formula	symmetry	case	theory	result
Bi₂O₂(SO₄)	C2/c	(101̄) facet	DFT (r2SCAN)	IP 6.13 eV
NaMgAs	P4/nmm	-	hybrid DFT (HSE06)	theoretical minimum direct band gap 1.82 eV